Computed values

formula  symmetry  system  method  remark  result
Ag2CdO4  I41/amd  neutral interstitial H atom, 28-atom cell  PBEsol+D3(BJ)  doubtful: the moment doesn't fit the electron count, so bands are partly filled on this k-mesh  net magnetic moment of the simulation cell (spin only) 0.532 μB; largest atomic spin magnetic moment 0.065 μB
Na2ScCPO7  P21/m  Ge replacing P, 1 in 4  GGA-PBE  -  net magnetic moment of the simulation cell (spin only) 1 μB; largest atomic spin magnetic moment 0.070 μB
CrPS4  C2/m  neutral Cr vacancy, 36-atom cell  LDA+U  -  net magnetic moment of the simulation cell (spin only) 12.01 μB; largest atomic spin magnetic moment 3.150 μB
BaSrHfZrO6  I-4  Sb replacing Zr, 1 in 4  rSCAN  doubtful: the moment doesn't fit the electron count, so bands are partly filled on this k-mesh  net magnetic moment of the simulation cell (spin only) 0.778 μB; largest atomic spin magnetic moment 0.226 μB
full-Heusler TaFe2Al  -  Au replacing Fe, 1 in 16  revTPSS  doubtful: the moment doesn't fit the electron count, so bands are partly filled on this k-mesh  net magnetic moment of the simulation cell (spin only) 2.087 μB; largest atomic spin magnetic moment 0.753 μB
WO3  Pm-3m  N substituting for O, 1 in 24  GGA-PBEsol  -  net magnetic moment of the simulation cell (spin only) 1 μB; largest atomic spin magnetic moment 0.420 μB
zinc-blende ZnO  -  neutral Zn vacancy, 32-atom cell  GGA-PBE  doubtful: the moment doesn't fit the electron count, so bands are partly filled on this k-mesh  net magnetic moment of the simulation cell (spin only) 1.778 μB; largest atomic spin magnetic moment 0.214 μB
NaGeTaO5  C2/c  neutral Ta vacancy, 32-atom cell  r²SCAN  -  net magnetic moment of the simulation cell (spin only) 5 μB; largest atomic spin magnetic moment 0.986 μB
Ta2O5  Cmmm  neutral Ta vacancy, 28-atom cell  GGA-PBE  doubtful: the moment doesn't fit the electron count, so bands are partly filled on this k-mesh  net magnetic moment of the simulation cell (spin only) 2.107 μB; largest atomic spin magnetic moment 0.839 μB
ordered Ga0.6Al0.4N  I-4m2  Zn replacing Al, 10% Zn  LDA  doubtful  net magnetic moment of the simulation cell (spin only) 0.494 μB; largest atomic spin magnetic moment 0.065 μB
InAlO3  R32  Zn replacing In, 1 in 8  GGA-PBEsol  doubtful  net magnetic moment of the simulation cell (spin only) 0.427 μB; largest atomic spin magnetic moment 0.039 μB
tetragonal PbTiO3  P4mm  Al substituting for Pb, 10% Al  GGA-PBE  doubtful  net magnetic moment of the simulation cell (spin only) 0.105 μB; largest atomic spin magnetic moment 0.008 μB
ordered Ge0.25Si0.75  P3m1  neutral Si vacancy (next to 3 Ge and 1 Si), 36-atom cell  rSCAN  doubtful  net magnetic moment of the simulation cell (spin only) 0.500 μB; largest atomic spin magnetic moment 0.145 μB
grattarolaite (Fe3PO7)  -  F replacing O (1-fold site), 1 in 21  GGA-PBEsol  not the ground state  net magnetic moment of the simulation cell (spin only) 44 μB; largest atomic spin magnetic moment 4.013 μB
VSeO4  P21/c  Cl replacing O (next to 1 Se and 1 V), 6.25% Cl  AM05+U  -  net magnetic moment of the simulation cell (spin only) 5 μB; largest atomic spin magnetic moment 1.460 μB
rhombohedral BaTiO3  R3m  neutral Ba vacancy, 35-atom cell  PBEsol+U  doubtful  net magnetic moment of the simulation cell (spin only) 1.911 μB
ScAl2N3  Immm  neutral Al vacancy, 30-atom cell  r²SCAN  doubtful: the moment doesn't fit the electron count, so bands are partly filled on this k-mesh  net magnetic moment of the simulation cell (spin only) 1.875 μB; largest atomic spin magnetic moment 0.387 μB
BiSb3Se6  -  Sn replacing Sb (site 1 of 3) in a sheet, 1 in 6  HSE06  doubtful  net magnetic moment of the simulation cell (spin only) 0.500 μB; largest atomic spin magnetic moment 0.105 μB
SiO2  Pna21  neutral Cu interstitial, 24-atom cell  GGA-PBE  -  net magnetic moment of the simulation cell (spin only) 1 μB; largest atomic spin magnetic moment 0.198 μB
Hf2TiSnO8  P2  As replacing O (site 4 of 4), 1 in 32  GGA-PBE  -  net magnetic moment of the simulation cell (spin only) 1 μB; largest atomic spin magnetic moment 0.269 μB
ScTaO4  C2/c  neutral Sc vacancy, 24-atom cell  r2SCAN+rVV10  -  net magnetic moment of the simulation cell (spin only) 3 μB; largest atomic spin magnetic moment 0.587 μB
YIn2GaO6  R3  neutral In vacancy (site 1 of 2), 40-atom cell  r²SCAN  -  net magnetic moment of the simulation cell (spin only) 3 μB; largest atomic spin magnetic moment 0.559 μB
TiO2  Pnma  N replacing O (2-fold site), 1 in 16  GGA-PBEsol  doubtful  net magnetic moment of the simulation cell (spin only) 1 μB
ordered Hf0.5Zr0.5S2  P-3m1  neutral Hf self-interstitial, 36-atom cell  GGA-PBE  -  net magnetic moment of the simulation cell (spin only) 0.000 μB; largest atomic spin magnetic moment 0.000 μB
MgZn2S2Se  P3m1  neutral Mg vacancy, 24-atom cell  GGA-PBEsol  doubtful: the moment doesn't fit the electron count, so bands are partly filled on this k-mesh  net magnetic moment of the simulation cell (spin only) 1.239 μB; largest atomic spin magnetic moment 0.155 μB
KCrP2S7  C2  neutral S vacancy (site 4 of 4), 33-atom cell  GGA-PBE  -  net magnetic moment of the simulation cell (spin only) 9 μB; largest atomic spin magnetic moment 2.626 μB
Y3TlZnP4  P-43m  Pb replacing Tl, 1 in 4  HSEsol  doubtful  net magnetic moment of the simulation cell (spin only) 1 μB
pyrochlore La2Ti2O7  -  Ce replacing La, 1 in 8  GGA-PBE  -  net magnetic moment of the simulation cell (spin only) 0.978 μB; largest atomic spin magnetic moment 0.768 μB
Pb2SnBr2I4  P3m1  neutral I vacancy (site 2 of 4), 36-atom cell  LDA  -  net magnetic moment of the simulation cell (spin only) 0.992 μB; largest atomic spin magnetic moment 0.265 μB
ordered Sn0.5Ge0.5O2  Pmn21  Al replacing Ge, 1 in 4  LDA  doubtful  net magnetic moment of the simulation cell (spin only) 0.113 μB; largest atomic spin magnetic moment 0.022 μB
Hf3Zr2S3Se7  P3m1  neutral Zr vacancy (site 1 of 2), 45-atom cell  r²SCAN  doubtful: the moment doesn't fit the electron count, so bands are partly filled on this k-mesh  net magnetic moment of the simulation cell (spin only) 2.962 μB; largest atomic spin magnetic moment 0.329 μB
KAlGeO4  P31c  vanadium replacing Ge, 1 in 6  GGA-PBEsol  -  net magnetic moment of the simulation cell (spin only) 1 μB; largest atomic spin magnetic moment 0.898 μB